{"formula": "CH₃CCH₂(a) → CH₂CCH₂(a) + H(a) on the Si-terminated (112) face of the tetragonal polymorph of WSi₂", "xc": "optB88-vdW//rev-vdW-DF2", "remark": "not checked against measurements", "ΔE_rxn (species adsorbed separately) [eV]": 0.08}